According to HSE06 hybrid DFT, wurtzite ZnO [P63mc] (+0.8% biaxial strain in the (11-20) plane) has a theoretical minimum direct energy gap of 2.292 eV. Experimentally, unstrained ZnO (P63mc) has a band gap of 3.3 eV (298 K).

According to r²SCAN+D3(BJ), Ga2 S3 Te1 Tl2 [P3m1] (under 1.5 GPa pressure) has a relative volume change of -4.465 %.